Calculated properties

Task: estimate the rSCAN result for Pt2NiZn [No. 65].
Answer: near-Fermi-level density of states (DOS, window half-width ≈ 0.2 eV) 0.899 states/eV per atom and average Fermi velocity 3.611 10⁵ m/s

Task: estimate the MACE-MPA-0 (machine-learned potential) result for ZrV2N3 [No. 155].
Answer: atomic volume 10 Å³/atom

Task: estimate the r2SCAN meta-GGA result for Ba4Sr2Te5S [No. 8] (remark: doubtful).
Answer: CBM effective mass 0.39 m_e

Task: estimate the r2SCAN meta-GGA result for SrVZnF6 [No. 149].
Answer: lowest optical-branch frequency at the BZ center (negative for an imaginary mode) 91.12 cm⁻¹

Task: estimate the vdW-DF2 result for Sn2Pt2S6TeSe [No. 8].
Answer: formation enthalpy -0.5 eV/atom

Task: estimate the DFT (PBEsol) result for CaAg2S2 [No. 141] (remark: doubtful).
Answer: mh* (harmonic average over directions) 0.325 m_e

Task: estimate the r2SCAN meta-GGA result for SrMg3Si2 [No. 224].
Answer: formation enthalpy -0.1 eV/atom

Task: estimate the OFR2 result for V3Ta2NbC6 [P4mm].
Answer: near-Fermi-level density of states (DOS, window half-width ≈ 0.4 eV) 0.481 states/eV per atom

Task: estimate the DFT-LDA result for Li3POSe3 [No. 8].
Answer: theoretical direct band gap 2.342 eV

Q: What does TM give for LaInS2 [No. 166]?
A: The formation enthalpy is -1.5 eV/atom.

Q: What does SevenNet-0 (machine-learned potential) give for BeCu2SnSe2S2 [C2]?
A: The compression modulus is 67 GPa.

Q: What does GFN1-xTB (tight binding) give for Al4AsP3 [No. 38] (remark: without LO-TO splitting)?
A: The highest Γ-point phonon frequency is 384 cm⁻¹.